First-principles data

Compound	Space group	Functional	Frequency of the lowest Γ-point optical mode (negative values denote imaginary frequencies) [1/cm]
Mg4Cu3O7 (magnesium copper oxide)	R-3m, No. 166	SevenNet-l3i5 (machine-learned potential)	-207.1